- amorphous SiO2 with 4.1 OH per nm², reaction Ru(acac)2(CO)2 → Ru(acac)2(CO)* + CO (Ru(acac)2(CO)2 = bis(acetylacetonato)dicarbonylruthenium) at a full inhibitor layer of acetic acid (bound by AcOH + OH* → C2H3O2* + H2O; 3.4 per nm²), 1.45 nm² cell, gas at 10 Pa: transition-state theory on optB88-vdW//r2SCAN+rVV10 (remark: not checked against measurements; an unconfirmed saddle; crowded by its periodic images; one patch of a glass that a learned potential made; the separated products may be too high; the slab has a lower form; with estimated vibrations) base-10 logarithm of the per-site net rate in s⁻¹ at 150 °C, assuming no competing reactions -14.4, base-10 logarithm of the per-site net rate in s⁻¹ at 250 °C, assuming no competing reactions -11.5, base-10 logarithm of the per-site net rate in s⁻¹ at 350 °C, assuming no competing reactions -10.2